1. monoclinic HfO2 (P21/c, monoclinic), complex formed by S substituting for O and Nb substituting for Hf, charge 0, spin 1/2, on the O site with 3 Hf at a mean 2.08 Å, about C1 symmetry, nucleus: Hf with 7 O at 2.04 to 2.25 Å, 3.35 Å from the atom with the most spin: r²SCAN on HSE06 geometries (remark: hardly checked against measurements for such a metal; the isotropic part lacks core polarization) ¹⁷⁷Hf Fermi contact hyperfine interaction 15.7 MHz, ¹⁷⁷Hf dipolar HFC A_dip (A∥ = A_iso + 2A_dip) -0.37 MHz